[SevenNet-l3i5 (machine-learned potential)] Ni5ZnSe (P4/mmm): elastic modulus C44 = 51.29 GPa, Poisson's ratio (Voigt–Reuss–Hill average) = 0.378, polycrystalline P-wave velocity = 4.858 km s⁻¹, aggregate shear-wave velocity VS = 2.150 km s⁻¹, Debye temperature (elastic) = 310.8 K
[MACE-MPA-0 (machine-learned potential)] TaZrSi (P-62m): elastic modulus C44 = 125.8 GPa, Poisson's ratio (Voigt–Reuss–Hill average) = 0.257, polycrystalline P-wave velocity = 5.838 km s⁻¹, aggregate shear-wave velocity VS = 3.338 km s⁻¹, Debye temperature (elastic) = 422.6 K
[SevenNet-0 (machine-learned potential)] Ni2PtFe (P4/mmm): elastic modulus C44 = 64.46 GPa, Poisson's ratio (Voigt–Reuss–Hill average) = 0.345, polycrystalline P-wave velocity = 3.846 km s⁻¹, aggregate shear-wave velocity VS = 1.869 km s⁻¹, Debye temperature (elastic) = 270.0 K
[MACE-MPA-0 (machine-learned potential)] La3Zn2 (I4/mmm): elastic modulus C44 = 23.63 GPa, Poisson's ratio (Voigt–Reuss–Hill average) = 0.276, polycrystalline P-wave velocity = 3.113 km s⁻¹, aggregate shear-wave velocity VS = 1.731 km s⁻¹, Debye temperature (elastic) = 187.7 K
[PET-OMAD-S+D3(BJ) (machine-learned potential)] InSc2YN4 (P4mm): elastic modulus C44 = 118.1 GPa, Poisson's ratio (Voigt–Reuss–Hill average) = 0.227, polycrystalline P-wave velocity = 7.767 km s⁻¹, aggregate shear-wave velocity VS = 4.617 km s⁻¹, Debye temperature (elastic) = 663.6 K
[PET-OMat-S (machine-learned potential)] GaV2C (R3m): elastic modulus C44 = 132.8 GPa, Poisson's ratio (Voigt–Reuss–Hill average) = 0.208, polycrystalline P-wave velocity = 7.096 km s⁻¹, aggregate shear-wave velocity VS = 4.310 km s⁻¹, Debye temperature (elastic) = 619.2 K
[MACE-MPA-0 (machine-learned potential)] Sr3SeTe2 (P-3m1): elastic modulus C44 = 28.06 GPa, Poisson's ratio (Voigt–Reuss–Hill average) = 0.238, polycrystalline P-wave velocity = 3.727 km s⁻¹, aggregate shear-wave velocity VS = 2.185 km s⁻¹, Debye temperature (elastic) = 219.2 K
[SevenNet-l3i5 (machine-learned potential)] CuNi2Hf3 (P4/mmm): elastic modulus C44 = 32.14 GPa, Poisson's ratio (Voigt–Reuss–Hill average) = 0.405, polycrystalline P-wave velocity = 4.055 km s⁻¹, aggregate shear-wave velocity VS = 1.617 km s⁻¹, Debye temperature (elastic) = 214.3 K
[MACE-MPA-0 (machine-learned potential)] Ga4B2PSb5 (P3m1): elastic modulus C44 = 25.89 GPa, Poisson's ratio (Voigt–Reuss–Hill average) = 0.302, Vickers hardness (empirical model) = 4.227 GPa, polycrystalline P-wave velocity = 4.272 km s⁻¹, aggregate shear-wave velocity VS = 2.276 km s⁻¹, Debye temperature (elastic) = 262.2 K
[MACE-MPA-0 (machine-learned potential)] NiBaGe (P4/nmm): elastic modulus C44 = 9.50 GPa, Poisson's ratio (Voigt–Reuss–Hill average) = 0.245, polycrystalline P-wave velocity = 2.805 km s⁻¹, aggregate shear-wave velocity VS = 1.630 km s⁻¹, Debye temperature (elastic) = 176.3 K
[DFT (PBEsol)] GaSrP (P3m1): elastic modulus C44 = 41.72 GPa, Poisson's ratio (Voigt–Reuss–Hill average) = 0.249, polycrystalline P-wave velocity = 4.496 km s⁻¹, aggregate shear-wave velocity VS = 2.598 km s⁻¹, Debye temperature (elastic) = 298.8 K
[MACE-MPA-0+D3(BJ) (machine-learned potential)] Zn4CsP2As (P4/mmm): elastic modulus C44 = 18.53 GPa, Poisson's ratio (Voigt–Reuss–Hill average) = 0.281, polycrystalline P-wave velocity = 3.564 km s⁻¹, aggregate shear-wave velocity VS = 1.966 km s⁻¹, Debye temperature (elastic) = 234.2 K
[PET-OMat-S (machine-learned potential)] GaAl6P4As3 (R3m): elastic modulus C44 = 38.06 GPa, Poisson's ratio (Voigt–Reuss–Hill average) = 0.254, Vickers hardness (empirical model) = 6.570 GPa, polycrystalline P-wave velocity = 6.489 km s⁻¹, aggregate shear-wave velocity VS = 3.728 km s⁻¹, Debye temperature (elastic) = 440.1 K
[PET-MAD-S 1.6 (machine-learned potential)] Sr5S4Te (I4/m): elastic modulus C44 = 23.90 GPa, Γ-point frequency of the computational cell's topmost phonon branch = 237.2 cm-1, Poisson's ratio (Voigt–Reuss–Hill average) = 0.234, polycrystalline P-wave velocity = 4.790 km s⁻¹, aggregate shear-wave velocity VS = 2.823 km s⁻¹, Debye temperature (elastic) = 301.4 K
[PBEsol+D3(BJ)] Al3GaAsSb3 (P3m1): elastic modulus C44 = 23.09 GPa, Poisson's ratio (Voigt–Reuss–Hill average) = 0.294, Vickers hardness (empirical model) = 4.308 GPa, polycrystalline P-wave velocity = 4.615 km s⁻¹, aggregate shear-wave velocity VS = 2.492 km s⁻¹, Debye temperature (elastic) = 277.1 K
[DFT (PBEsol)] CoRuHfSc (F-43m): elastic modulus C44 = 71.02 GPa, unscreened plasma energy averaged over polarisation directions = 3.701 eV, direction-averaged ρλ = 18.29 10⁻¹⁶ Ω m², Poisson's ratio (Voigt–Reuss–Hill average) = 0.300, polycrystalline P-wave velocity = 5.216 km s⁻¹, aggregate shear-wave velocity VS = 2.790 km s⁻¹